Formula, Case, Method, Remark, Result
"methylated a-SiO₂ representing SiOCH, with surface densities of 2.8 nm⁻² for Si-CH₃ and 1.4 nm⁻² for OH", "reaction O-H* + PH3 → O-PH2* + H2, slab cell with a surface area of 1.45 nm²", rev-vdW-DF2//r2SCAN+rVV10, r2SCAN+rVV10 missed its lab check on barriers; one patch of a glass that a learned potential made; the slab may have a lower form, E_a from the adsorbed state 2.92 eV; transition-state energy relative to the separated reactants 2.51 eV
(111) surface of silicon with one H atop every top-layer Si atom, "etch step (*Si)Si(OH)3 + OH(g) → *Si• + Si(OH)4(g) (OH• breaking the last Si-Si back bond; once the site has reacted with 2 H2O), A = 1.15 nm² per surface cell", r2SCAN+rVV10, this method missed its lab check on barriers; no saddle was found; semilocal DFT tends to lower or remove radicals' barriers, E_a from the initial state of the path 0.00 eV